{"formula": "Al1 Cu1 S1 Se1", "sg": "No. 9", "xc": "DFT-HSE06", "volume [Å³ per atom]": 20.2}